| formula | symmetry | method | remark | result |
|---|---|---|---|---|
| MgAg2SiS4 | No. 82 | WC | - | hole effective mass (harmonic mean over directions) 1.085 m0 |
| Zn2SiO4 | No. 121 | rigid-ion Morse (force field) | - | lowest optical-branch frequency at the BZ center (negative for an imaginary mode) 190.9 1/cm |
| Al2B3P4As | R3m | LDA | - | lowest optical-branch frequency at the BZ center (negative for an imaginary mode) 77.70 1/cm |
| CaMgPd2O6 | No. 38 | LDA | - | E_form -1.79 eV/atom |
| Pd10ZnIn | No. 12 | PBEsol | - | Debye temperature from elastic constants 298.3 K |
| Ba4Sr6PdPt | No. 12 | WC | - | V/N 43.8 Å3/atom |
| Zn2SnGeN4 | No. 82 | PBEsol+D3(BJ) | doubtful: it includes the strain energy of another functional's geometry | E_form -0.37 eV/atom |
| CuZrP2 | No. 129 | MS2 | - | E_form -0.79 eV/atom |
| Pb3S2Se | No. 71 | r2SCAN | without LO-TO splitting | highest-frequency Γ mode without LO–TO splitting 202 1/cm |
| Ti6ZnSb2 | No. 189 | rMS-RPBEl | - | V/N 18.0 Å3/atom |
| In3Ga2P2As3 | No. 5 | PBEsol | - | V/N 24.7 Å3/atom |
| NbVN | No. 129 | HSE12+SOC | - | V/N 11.4 Å3/atom |